| Compound | System | Method | Post-modification mean Bader charge of surface Al bound to 1 added I [e] |
|---|---|---|---|
| Al(110) + 6.7 I/nm² (adsorbed on the bare surface) | 0.90 nm² cell | r²SCAN+rVV10 | 0.39 |